Compound  System  Functional  Remark  Result
gas-phase DI channel e⁻ + SiHFI → 2e⁻ + SiHI⁺ + F  -  ωB97M-V//ωB97X-D3(BJ)  not checked against measurements  thermochemical threshold energy at 0 K 13.73 eV
SiHI adsorbed on Si-terminated Mo3Si(110)  -  r2SCAN+rVV10//rev-vdW-DF2  the same calculation in rev-vdW-DF2 missed its lab check  formation energy (against SiH4(g), HI(g) and H2(g)) -1.92 eV
SiCl4 adsorbed on amorphous HfO2 with 6.7 OH per nm²  coverage 0.84 per nm², intact  rev-vdW-DF2//r2SCAN+rVV10  not checked against measurements; one small patch, and a learned potential made the glass; at best metastable, as a reacted form is lower in r2SCAN+rVV10  adsorption energy (negative if bound) -1.16 eV
a-SiO2 with an OH site density of 4.1 sites/nm²  inhibitor layer of butyltrihydroxysilane (bound by Si(nBu)(OH)3 + H* → SiC4H11O2* + H2O), 1.45 nm² cell  ωB97M-V//r2SCAN+rVV10  r2SCAN+rVV10 missed its lab check on layers' densities and losses; one patch of a glass that a learned potential made; the slab has a lower form  reaction energy per added molecule (from 0 to 0.7 per nm²) -1.03 eV; reaction energy per added molecule (from 0.7 to 1.4 per nm²) -0.83 eV; reaction energy per added molecule (from 1.4 to 2.1 per nm²) -0.87 eV; reaction energy per added molecule (from 2.1 to 2.8 per nm²) -0.83 eV; reaction energy per added molecule (from 2.8 to 3.4 per nm²) -0.48 eV
gas-phase reaction Cu(hfac)(vtms) → Cu(hfac) + SiMe3(vinyl)  hfac: hexafluoroacetylacetonato, vtms: vinyltrimethylsilane  a collision-limit estimate on ωB97M-V//PBE0-D3(BJ)  not checked against measurements  log10 of an upper bound on the high-pressure rate constant in s⁻¹ (200 °C) 1.2; log10 of an upper bound on the high-pressure rate constant in s⁻¹ (300 °C) 4.4; log10 of an upper bound on the high-pressure rate constant in s⁻¹ (400 °C) 6.7
Ni–CH2CHCH2 bond cleavage in adsorbed Ni(CH2CHCH2), giving Ni* + CH2CHCH2*, on Ni/Si-terminated NiSi(111)  -  r2SCAN+rVV10//rev-vdW-DF2  this method puts whole depositions too far uphill  reaction energy (each species adsorbed separately) -0.73 eV
isolated neutral Ti–Ta atom pair  lowest electronic state found, head-on collision, by centre-of-mass energy  scalar-relativistic MP2  not checked against measurements; lacks spin-orbit coupling, which matters here; far from CCSD(T), as second order isn't enough  distance of closest approach (at 10 eV) 1.415 Å; distance of closest approach (at 30 eV) 1.262 Å
[ZrCl3(H2O)4]⁺(aq)  pentagonal bipyramidal, singlet  B3LYP-D4/C-PCM with 12 explicit outer waters  -  mean bond length from Zr to Cl 2.510 Å; mean bond length from Zr to water 2.215 Å; number of hydrogen bonds donated to the outer waters 8; number of hydrogen bonds accepted from the outer waters 2
H transfer from adsorbed HCOOH to adsorbed acac, giving Hacac* + HCOO*, on Mo(321)  Hacac: acetylacetone (enol), acac: acetylacetonate  r2SCAN+rVV10//rev-vdW-DF2  not checked against measurements  reaction energy (each species adsorbed separately) -0.12 eV
elementary step CH3N(CH)N* + * → CH3NN* + CH* on Pt(111)  -  r2SCAN+rVV10//rev-vdW-DF2  not checked against measurements  reaction energy (each species adsorbed separately) -0.93 eV
bare CoSi2(111) slab whose topmost trilayer is Si–Co–Si  C atom (bonded to 3 H and C) of intact adsorbed EtCOOH, coverage 0.91 per nm²  PBEsol ΔSCF on r2SCAN+rVV10 geometries  its lab check passed, but had no case like this; at best metastable, as a reacted form is lower; the hole is probably overscreened in this small cell; a charge-transfer final state, so the main line may lie higher  core-level C 1s binding energy (from the Fermi level, calibrated to one measured line) 285.70 eV
CsCl-type RhAl(110) with an ordered adlayer of one H atom per primitive surface cell  primitive surface cell  r2SCAN  not checked against measurements; the layer's order was imposed; the layer has no moiré or disorder to scatter from  fraction of electrons reflected into another band 0.02
gas-phase (SiCl3)2O fragmentation yielding SiCl3O and SiCl3  parent molecule: hexachlorodisiloxane  r2SCAN-D4//ωB97X-D3(BJ)  not checked against measurements  bond dissociation energy at 0 K 5.55 eV
a-SiC:H with 42 at.% H (modeled as Si40C44H60)  reaction Si-CH3 + H2 → Si-H + CH4 of one molecule with one Si-CH3 bond, at one 1.88 Å bond picked as typical, with the attacked Si bonded to 4 C, and the leaving C to 3 H and 1 Si at angles of 109°, 112° and 113° to the bond  r2SCAN+rVV10  this method missed its lab check on reaction energies; the glass is a bond-switching model  free energy of reaction (each gas at 1 bar, with the by-product removed to the gas, 25 °C) -0.06 eV; free energy of reaction (each gas at 1 bar, with the by-product removed to the gas, 400 °C) -0.13 eV; free energy of reaction (each gas at 1 bar, with the by-product removed to the gas, 900 °C) -0.17 eV
the reaction HN(CH3)2* → N(CH3)2* + H* on Ni-terminated δ-Ni2Si(100) (axes b < a < c)  -  harmonic transition-state theory on optB88-vdW//rev-vdW-DF2  the same calculation in rev-vdW-DF2 missed its lab check on barriers  log10 of the forward rate constant in s⁻¹ (200 °C) -1.8; log10 of the forward rate constant in s⁻¹ (300 °C) 0.7; log10 of the forward rate constant in s⁻¹ (400 °C) 2.5; log10 of the backward rate constant in s⁻¹ (300 °C, per site at unit coverages) 3.3; log10 of the reaction probability per collision from the gas (300 °C) -3.1
amorphous In-Ga-Zn oxide (In:Ga:Zn = 1:1:2)  Zn atom (bonded to 5 O; 2.59 Å from the defect) at interstitial H (charge +1; as a hydroxyl; nearest metals Ga at 2.4 Å, Zn at 2.6 Å, Zn at 2.8 Å, Ga at 2.8 Å and In at 3.0 Å)  r2SCAN  not checked against measurements; a learned potential made the glass; without the cell's charged background, about 0.2 eV higher per unit of positive charge; with the core hole its sign may differ  initial-state Zn 1s binding-energy shift (relative to its element's mean in the defect-free film) 0.07 eV; initial-state Zn 1s binding-energy shift (relative to the same atom without the defect) 0.30 eV